PBE0@PBE run on lonsdaleite (C) (space group P63/mmc) finished: theoretical smallest direct gap = 6.990 eV; vs observed: C (diamond, Fd-3m): smallest direct gap 7.12 eV (onset of direct absorption, natural diamond, optical absorption)
r²SCAN run on monoclinic hafnium titanate (space group Pc) finished: theoretical smallest direct gap = 3.813 eV
HSE run on monoclinic AlN8Y7 (space group Cm) finished: theoretical smallest direct gap = 2.430 eV
HSE03 run on S2Se2SnZr, nanosheet, -2% uniaxial strain along the shortest lattice vector finished: theoretical smallest direct gap = 1.240 eV